DFT results

Al2CaB2O7 in R32, rhombohedral, at 2 GPa | TPSS | volume: 13.1 Å³ per atom
NiCsH in Cmcm, orthorhombic | hybrid DFT (HSE06) | heat of formation: 0.03 eV atom⁻¹
Nb4V in R-3m, rhombohedral | r²SCAN-L | DOS within ~0.2 eV of EF: 1.633 states/eV per atom
H in P63/mmc, at 2 GPa | HSE06+D3 (remark: doubtful: two programs disagree under rVV10) | theoretical electronic band gap: 8.80 eV; vs lab value: H2 (solid, P63/mmc) at ambient pressure: band gap = 15.0 eV (solid molecular hydrogen)
YLiSSe in R3m, rhombohedral | HISS | B0: 48 GPa
ZnCdMgO3 in P3m1, trigonal | DFT-PBEsol | B0: 119 GPa
InZn in P6_3/mmc, hexagonal | hybrid DFT (HSE06) | DOS within ~0.2 eV of EF: 0.286 states/eV per atom | average electron speed at the Fermi level: 13.34 10⁵ m/s
Mg2STe in P3m1, trigonal, +0.75% biaxial strain in the (0001) plane | DFT (r2SCAN) (remark: without LO-TO splitting) | maximum zone-center phonon frequency (no LO-TO splitting): 347 cm⁻¹